crystal	symmetry	case	theory	result
rhombohedral AgHF2	R-3m	at the lattice parameters of NaHF2	DFT (PBE)	frequency of the lowest Γ-point optical mode (negative values denote imaginary frequencies) 126.5 cm-1; mean electronic dielectric constant ε_∞ 2.575; static refractive index n(0) averaged over directions 1.605
A15 V3Si	Pm-3n	pressurized to 4 GPa	DFT (PBEsol)	frequency of the lowest Γ-point optical mode (negative values denote imaginary frequencies) 101.3 cm-1